Task: estimate the rev-vdW-DF2 result for the reaction Ru(CH2C(CH)CH2)(cymene)* → Ru(cymene)* + CH2C(CH)CH2* on Ru(0001) (cymene: p-cymene).
Answer: Ru-C separation at the saddle point for the dissociating bond 2.78 angstrom, ν‡ (magnitude of the imaginary frequency, fixed slab) 79 cm^-1, q_Bader(ads) at the TS -0.39 e and ZPE(TS) − ZPE(reactant state) -0.03 eV

Task: estimate the r2SCAN+rVV10 result for the reaction C5H14NSi* + NH3 → SiMe3(NMe2) + NH2* at a full inhibitor layer of (dimethylamino)trimethylsilane (bound by SiMe3(NMe2) → SiC5H14N* + ½ H2; 2.0 per nm²) on clean W(110) (1.48 nm² cell).
Answer: zero-point energy of the transition state less that of the separated reactants -0.02 eV

Q: What does r2SCAN+rVV10 give for a free-standing (001) film of 12 cation layers cut from polar orthorhombic (Pca21) HfO2 (polar axis c, bare, faces named by its polarization as cut) (remark: not checked against measurements; the film left that phase as it relaxed, and what it became depends on the search; the phase may yet survive in DFT; a lower form may have been missed; the k-mesh can miss a band edge)?
A: The ionization energy at the positive polar face is 7.47 eV, the ionisation potential at the negatively polarised face is 7.46 eV, the electron affinity (positive polarization face) is 3.26 eV, the depth of the conduction band minimum below the vacuum level of the negative polar face is 3.25 eV and the calculated VBM–CBM gap (counting any surface states) is 4.2 eV.

Task: estimate the optB88-vdW//PBE0-D3(BJ) result for the gas-phase reaction CoCl2 → CoCl + Cl.
Answer: 298 K enthalpy of reaction 397.0 kJ/mol

Q: What does r2SCAN+rVV10 give for polar orthorhombic (Pca21) HfO2 with Nb on 6.25% of the cation sites and N on 3.12% of the anion sites (stress-free, one quasi-random Hf30Nb2O62N2 cell, uniform polarization reversal with oxygen crossing the cation planes, through Pbcm) (remark: this method missed its lab check; real films switch at far lower fields)?
A: The intrinsic switching field from the maximum slope of the energy path, forward is 17.2 MV/cm and the ideal coercive field from the steepest point of the switching energy profile, backward is 17.1 MV/cm.

Q: What does rev-vdW-DF2//r2SCAN+rVV10 give for the reaction Al* + F* + Zn(C2H5)2(g) → Al(C2H5)* + ZnF(C2H5)(g) at a top Al atom (originally bonded to 5 F) on 5-coordinate surface site on α-AlF₃(011̄2) (1.92 nm² cell) (remark: not checked against measurements; a state may be metastable)?
A: The energy of reaction for ligand uptake is 1.26 eV.

Task: estimate the transition-state theory on rev-vdW-DF2//r2SCAN+rVV10 result for Mo(CO)6 adsorbed on a full inhibitor layer of butyltrihydroxysilane (bound by Si(nBu)(OH)3 + H* → SiC4H11O2* + H2O; 2.8 per nm²), less one molecule per cell, on OH-terminated amorphous SiO₂ (4.1 OH nm⁻²) (1.45 nm² cell, gas at 10 Pa) (remark: not checked against measurements; one patch of a glass that a learned potential made; the slab has a lower form; with estimated vibrations).
Answer: log10 θ_mol,eq (fractional, non-reactive) at 250 °C -7.0

Task: estimate the DFT-r2SCAN result for an O atom (bonded to 3 Ga; 3.96 Å from the defect) at interstitial H (charge -1; as H on metal; nearest metals Ga at 1.5 Å, Ga at 3.2 Å and In at 4.0 Å) in low-density amorphous InGaZnO₄ (4.75 g/cm³) (remark: not checked against measurements; a learned potential made the glass; usually not the lowest form at this charge; without the cell's charged background, about 0.2 eV higher per unit of positive charge; with the core hole its sign may differ).
Answer: O 1s binding energy shift in the initial-state approximation, relative to the O mean in the pristine film 0.42 eV and defect-induced initial-state shift in the O 1s binding energy of the same atom 0.09 eV

Task: estimate the B3LYP-D4/C-PCM with no outer waters result for [Ba(OH)₂(H₂O)₅] in water (distorted capped trigonal prismatic, singlet).
Answer: length of the shortest Ba–OH bond 2.612 angstrom, longest Ba–O(hydroxide) bond length 2.726 angstrom, d_min(Ba–OH2) 2.786 angstrom and longest Ba–O(H2O) bond 2.962 angstrom

Q: What does DFT-r2SCAN give for substitutional niobium on the cerium site in ceria (CeO₂)?
A: The r_min(Nb–O), charge state q = +1 is 1.93 angstrom and the off-center displacement of Nb (charge state +1) is 0.04 angstrom.

Task: estimate the r2SCAN-D4//ωB97X-D3(BJ) result for the gas-phase dissociative ionization e⁻ + BClI → BI⁺ + Cl + 2 e⁻ (remark: not checked against measurements).
Answer: reaction threshold energy from thermochemistry at 0 K 13.01 eV

Q: What does DFT-r2SCAN give for cleavage fracture on (100) planes in strontium titanium oxide (SrTiO₃) (space group Pm3̄m, cubic) (cubic perovskite structure, cut between atomic planes 1.95 Å apart, with Sr and O outermost on one side and Ti and O on the other) (remark: in r2SCAN the structure is unstable, or nearly so, even before it's strained)?
A: The cohesive stress at a rigid separation of 1.4 Å is 8.70 GPa, the cohesive stress at a rigid separation of 1.9 Å is 4.40 GPa, the cohesive stress at a rigid separation of 2.6 Å is 1.67 GPa and the cohesive stress at a rigid separation of 3.6 Å is 0.38 GPa.

Q: What does DFT-PBEsol give for orthorhombic Pca2_1 ZrO₂ with Gd and Si on 12.5% and 6.25% of the cation sites and compensating V_O on 3.12% of the O sites (stress-free, one quasi-random Zr26Gd4Si2O62 cell, single domain, axis 1 the long one and 3 along the polarization as counted from fluorite) (remark: not checked against measurements; the polar phase is strongly distorted; functionals disagree widely)?
A: The 33 component of the piezoelectric strain tensor d is -3.6 pm/V and the d33,f of a substrate-clamped film along the c axis is -1.75 pm/V.

Q: What does RPBE give for a 4-atom Bi cluster on Ta(110) (lowest form found, unreacted with the surface) (remark: the same calculation in r2SCAN+rVV10 missed its lab check)?
A: The energy released per atom when isolated adatoms aggregate into the cluster (positive if exothermic) is 0.03 eV, the adatom detachment energy (one atom, final state an isolated adatom) is 0.03 eV, the E_bind per atom, free-atom reference (positive = stable) is 3.64 eV and the binding energy relative to separate adsorbed clusters of 2 and 2 atoms (positive if bound) is 0.05 eV.

Task: estimate the rev-vdW-DF2 result for Ir(111) with adsorbed CH₂CO (remark: this method missed its lab check).
Answer: surface binding energy of the adsorbate, E_b (negative if bound) -1.84 eV and formation energy referenced to gas-phase CH₄, H₂O and H₂ 2.02 eV

Task: estimate the DFT-r2SCAN result for a Zn atom (bonded to 4 O; 3.67 Å from the defect) at interstitial H (charge -1; as H on metal; nearest metals In at 1.9 Å, In at 1.9 Å, In at 3.0 Å, In at 3.1 Å and In at 3.4 Å) in In-Zn-O in the amorphous phase (In:Zn at. ratio 2:1) (remark: such values missed their lab check; a learned potential made the glass; the structure isn't a minimum in HSE06; usually not the lowest form at this charge).
Answer: ⁶⁷Zn quadrupolar coupling constant C_Q 22.3 MHz and quadrupolar asymmetry 0.57

Task: estimate the DFT-r2SCAN result for an O atom (neighbours In at 2.04 Å (which has 5 O), In at 2.05 Å (5 O), In at 2.09 Å (4 O); 2.63 Å from the defect) at interstitial H (charge -1; as H on metal; nearest metals In at 1.9 Å, In at 2.3 Å, Zn at 2.6 Å, Zn at 2.9 Å and In at 3.2 Å) in In-Zn-O in the amorphous phase (In:Zn at. ratio 5:1) (remark: not checked against measurements; a learned potential made the glass; usually not the lowest form at this charge; without the cell's charged background, about 0.2 eV higher per unit of positive charge; with the core hole its sign may differ).
Answer: O 1s binding energy shift in the initial-state approximation, relative to the O mean in the pristine film -0.43 eV and defect-induced initial-state shift in the O 1s binding energy of the same atom -0.32 eV

Task: estimate the rev-vdW-DF2 result for Al(C₂H₅)₂F* → Al(C₂H₅)₂* + F* on Al/Ni-terminated NiAl(110) (remark: this method missed its lab check; the top lies below the separated reactants or products).
Answer: intrinsic activation energy of the surface step, from the adsorbed reactant 0.50 eV and energy of the activated complex relative to the reactant in the gas phase -0.98 eV

Q: What does DFT (LDA) give for a Ruddlesden-Popper Sr₂TiO₄ supercell (4 f.u.) containing 2 K on the Sr sublattice and 2 Ta on the Ti sublattice (lowest arrangement found, stress-free, space group P4mm, the ideal Ruddlesden-Popper cell's axes a ≤ b) (remark: the same calculation in PBEsol on the r2SCAN+rVV10 structure missed its lab check; its symmetry isn't settled)?
A: The high-frequency dielectric constant along a is 4.70, the b-axis optical permittivity is 4.70 and the ε_∞ (E ∥ c) is 4.39.

Task: estimate the r2SCAN+rVV10 result for one He atom in a-Ga₂O₃ (at one cell's bottleneck, in a ring of 5 Ga and 5 O atoms, centred 1.43 Å from the nearest atom of the undisturbed glass, closest contact He to O 2.12 Å, at the transition state) (remark: a learned potential made the glass; bonds of the glass change).
Answer: He Bader charge -0.04 e, maximum displacement magnitude among the glass matrix atoms 0.92 angstrom and strain energy stored in the glass 0.83 eV

Task: estimate the r2SCAN on HSE06 geometries result for Zn on Si's site next to Zn on Si's site in diamond cubic Si (space group Fd-3m) (charge -1, spin 1/2, about C2h symmetry, nucleus: Si with 4 Si at 2.34 to 2.36 Å, 3.8 Å from the atom with the most spin, mean of 4 alike) (remark: probably depends on the cell's size).
Answer: site spin magnetisation (Voronoi-cell integration) 0.011 electrons

Task: estimate the DFT (LDA) result for perovskite-type SrTiO₃ in which hafnium replaces 1 of the titanium atoms in 4 formula units ((110) film clamped to the lattice of SrRuO3, space group P1, pseudocubic axes a ≤ b) (remark: the same calculation in PBEsol on the r2SCAN+rVV10 structure missed its lab check; for one orientation of the dopants).
Answer: high-frequency dielectric constant along a 5.69, b-axis optical permittivity 5.74 and ε_∞ (E ∥ c) 5.73

Task: estimate the RPBE ΔSCF on r2SCAN+rVV10 geometries result for a C atom (in C4H10Ga; bonded to 2 H, C and Ga; one of 2 alike) of reacted GaEt3 (split into C4H10Ga (on Co) and C2H5 (on Co)) on bare Co(0001) (coverage 1.19 per nm²) (remark: not checked against measurements; other products may be lower).
Answer: core-level C 1s binding-energy shift (relative to C bonded to 2 H, C and Ga in gaseous GaEt3, after adding the adsorbate-free surface's work function) -1.41 eV

Task: estimate the DFT-HSE06 result for a Si dangling bond (backed by three Si, a centre of the Pb family) with added H near the interface of Si₂N₂O on Si(001) (0.9 Å into the Si from interface 1) (remark: one site in one model; shallow levels aren't counted; a lower structure may be missing).
Answer: single stable charge state over the full range of E_F in the Si gap 0.00 e